Simulation summary

Ga2TiF6 (P-3m1) by r²SCAN+U+rVV10 shifted to the HSE06 gap -> ordinary refractive index at 589 nm 2.26, refractive index for 589 nm light polarised parallel to the c-axis 1.89
KHoS2 (R-3m) by r²SCAN+rVV10 shifted to the HSE06 gap -> ordinary refractive index at 589 nm 2.28, refractive index for 589 nm light polarised parallel to the c-axis 2.16
NaLiPaCl6 (P-31c) by r²SCAN+rVV10 shifted to the HSE06 gap -> ordinary refractive index at 589 nm 1.72, refractive index for 589 nm light polarised parallel to the c-axis 1.70
C12H12Cl2N4O4Pd (Cc) by r²SCAN+rVV10 shifted to the HSE06 gap -> principal refractive index at 589 nm (axis inclined 49° to c) 1.68, index of refraction at 38° to the a-axis for a wavelength of 589 nm 2.03, index of refraction along b at a wavelength of 589 nm 2.16